First-principles data

crystal	symmetry	case	functional	remark	solution energy (against bulk Co and bulk Si) [eV]
pentatitanium trisilicide (Ti5Si3)	P63/mcm	point defect Co(Si)	RPBE on r2SCAN geometries	not checked against measurements	1.83